Compound & Space group & Theory & Result \\
\hline
Cs$_2$HgC$_2$O$_6$ & C2/m & r2SCAN & quadrupole coupling size (Hg) 578 MHz; highest NQR line (Hg) 291 MHz; field gradient Vzz (C) 3.33 ×10²¹ V/m² \\
GaAu$_2$NiO$_6$ & C2/c & r²SCAN+U & quadrupole coupling size (Au) 151 MHz; highest NQR line (Au) 82.0 MHz \\
YPd3AuB & P6/mmm & r2SCAN & quadrupole coupling size (Au) 324 MHz; highest NQR line (Au) 162 MHz \\
Au$_2$Na$_2$Si & C2/c & r2SCAN & quadrupole coupling size (Au) 463 MHz; highest NQR line (Au) 235 MHz \\
double perovskite IrNd$_2$LiO$_6$ & - & r2SCAN & quadrupole coupling size (Ir) 480 MHz; highest NQR line (Ir) 242 MHz \\
SnHgK$_2$ & Cmcm & r2SCAN & quadrupole coupling size (Hg) 558 MHz; highest NQR line (Hg) 282 MHz \\
IrMg$_2$Si & P6$_3$/mmc & r2SCAN & quadrupole coupling size (Ir) 82.9 MHz; highest NQR line (Ir) 41.5 MHz \\
IrNi$_2$Zr$_5$ & I4/mcm & r2SCAN & quadrupole coupling size (Ir) 150 MHz; highest NQR line (Ir) 74.8 MHz \\
IrLuH$_3$ & Cmcm & r2SCAN & quadrupole coupling size (Ir) 420 MHz; highest NQR line (Ir) 210 MHz \\
IrY$_3$Ba & P2$_1$/m & r2SCAN & quadrupole coupling size (Ir) 472 MHz; highest NQR line (Ir) 243 MHz \\
Ga$_3$AuCu$_4$La$_2$ & P$\bar{4}$m2 & r2SCAN & quadrupole coupling size (Au) 290 MHz; highest NQR line (Au) 145 MHz \\
C$_3$H$_8$Cl$_5$N$_2$NaO$_2$Os & P$\bar{1}$ & r²SCAN+rVV10 & quadrupole coupling size (Os) 881 MHz; highest NQR line (Os) 449 MHz \\